DFT results

## SrMg2N2 (P-3m1)
DFT-HSE06 results
HSE06 bulk modulus: 103 GPa
shear modulus (HSE06): 77 GPa
HSE06 Young's modulus: 186 GPa

## Ir₃FeEr₂ (P6₃/mmc), (101̄1) surface
DFT-r2SCAN results
E_surf: 1.99 J/m²